At the vdW-DF3-opt2 level, arsenic incorporated on the silicon sublattice (As_Si) (5-fold site) in magnesium silicide (Mg5Si3) in Fmmm, #69 (substituted fraction x = 1/12) shows an electronic DOS in a window of about ±0.4 eV centered on the Fermi energy of 0.323 states/eV per atom.

According to DFT (LDA), the (11-20) surface of SrBeSbH in P3m1 (8.4 Å film) has a conduction band minimum below the vacuum level of 3.40 eV.

At the HSEsol level, intermetallic Pt7Cu2 in P-31m, #162 shows a cell volume per atom of 14.2 A^3/atom.

At the DFT (LDA) level, a (100)-oriented surface of calcium iron nickel arsenide (CaFeNiAs2) in I-4m2, #119 (7.9 Å thick layer) (remark: not the ground state) shows a net magnetic moment μ of 0.28 μ_B/atom.

At the DFT-PBEsol level, phosphorus incorporated on the sulfur sublattice (P_S) (next to 3 In and 1 Rh) in rhodium indium sulfide (RhIn2S4) in Imma, #74 (substituted fraction x = 1/16) shows an energy of substitution of 1.03 eV.

At the MACE-MPA-0+D3(BJ) (machine-learned potential) level, barium strontium oxide (BaSr2O3) in Immm, #71 (remark: without LO-TO splitting) shows a top zone-centre optical mode of 340 cm⁻¹.

At the r²SCAN+rVV10 level, skippenite (Bi2Se2Te) in R-3m shows a cell parameter a of 4.236 Å and a unit-cell edge length c of 29.81 Å. Experiment gives Bi2Se2Te (R-3m) a = 4.183, c = 29.12 Å (skippenite).

At the HSE12s level, nickel incorporated on the zinc sublattice (Ni_Zn) (5-fold site) in intermetallic Sr2Au4AgZn3 in C222, #21 (substituted fraction x = 1/9) shows an electronic DOS in a window of about ±0.4 eV centered on the Fermi energy of 0.347 states/eV per atom.

At the DFT-HSE06 level, a neutral vacancy on the mercury sublattice (V_Hg) in silver mercury indium sulfide (AgHg2InS4) in I-42m, #121 (32-atom cell, chemical potentials of the pure elements) (remark: doubtful: it includes the strain energy of another functional's geometry) shows a formation enthalpy of 3.46 eV.

At the SevenNet-0 (machine-learned potential) level, barium magnesium gallium arsenide (Ba2MgGa2As4) in C2/m, #12 shows a Voigt–Reuss–Hill shear modulus of 15.02 GPa, an isotropic Young's modulus in the Voigt–Reuss–Hill (VRH) scheme of 39.79 GPa, a highest Gamma-point phonon wavenumber of the calculated cell of 223.4 cm⁻¹, a Poisson's ratio from the Hill-averaged bulk and shear moduli of 0.325, a vL (polycrystal) of 3.349 km/s and an aggregate shear-wave velocity VS of 1.707 km/s.

At the r²SCAN+SOC level, a neutral In interstitial in Sr9In3O2 in P-3m1 (28-atom cell) shows an electronic DOS in a window of about ±0.4 eV centered on the Fermi energy of 0.788 states/eV per atom.

According to DFT-r2SCAN, a (100)-oriented surface of ordered HgSe0.5Te0.5 in Pmn21, #31 (4.5 Å thick layer) has a conduction band minimum below the vacuum level of 3.91 eV.

At the r²SCAN+SOC level, a neutral Cu vacancy (next to 4 As, 2 Cu and 8 Pd) in Pd4Cu3As in I4/mmm (32-atom cell, from the pure elements) (remark: doubtful: it includes the strain energy of another functional's geometry) shows a formation enthalpy of 0.15 eV.

At the DFT-PBEsol level, Pd5Au7 in C2/m shows a lowest optical-branch frequency at the BZ center (negative for an imaginary mode) of 41.76 cm⁻¹.

According to DFT-r2SCAN, a (100)-oriented surface of BaSrCa2Sb2O in I4mm, #107 (12.0 Å thick layer) has a surface energy of 0.97 J/m2.

At the DFT-r2SCAN level, germanium incorporated on the antimony sublattice (Ge_Sb) in scandium bismuth antimonide (Sc4BiSb2) in I-42d, #122 (substituted fraction x = 1/8) shows a cell parameter a of 8.758 Å, a unit-cell edge length c of 8.642 Å, an average distance from the dopant site to its 8 nearest neighbors of 2.898 Å and a relative variation of the volume per atom of -1.073 %.